Simulation summary

With PBEsol, we obtain for YSc2Ga3N6 (C2/m) a mean Ga-site bond distance (CN = 6) of 2.245 angstrom.
With r2SCAN, we obtain for Cu2InGaO4 (P2/m) a mean Ga-site bond distance (CN = 6) of 2.023 angstrom.
Calculations on Y3Ga4N7 (C2/m) with r2SCAN yield a mean Ga-site bond distance (CN = 6) of 2.232 angstrom.
With PBEsol, we obtain for YGaAl2N4 (P2/m) a mean Ga-site bond distance (CN = 6) of 2.208 angstrom.
With PBE+D3(BJ), we obtain for GaSb3Te6 (Cm) a mean Ga-site bond distance (CN = 6) of 2.998 angstrom.
With PBE+D3(BJ), we obtain for Ga2Sb2S3Te3 (Cm) a mean Ga-site bond distance (CN = 6) of 2.830 angstrom.
With PBEsol, we obtain for Cu4In3GaO8 (C2/m) a mean Ga-site bond distance (CN = 6) of 2.038 angstrom.
With PBEsol, we obtain for Ga2GeSiO7 (Cm) a mean Ga-site bond distance (CN = 6) of 2.079 angstrom.
With PBEsol, we obtain for Y6ScGaN8 (C2/m) a mean Ga-site bond distance (CN = 6) of 2.303 angstrom.
Calculations on ScGaSi2O7 (C2) with PBE yield a mean Ga-site bond distance (CN = 6) of 2.031 angstrom.
Calculations on Y2Sc3GaN6 (C2/m) with PBE yield a mean Ga-site bond distance (CN = 6) of 2.298 angstrom.
Calculations on YGa3Al2N6 (Cm) with PBE yield a mean Ga-site bond distance (CN = 6) of 2.386 angstrom.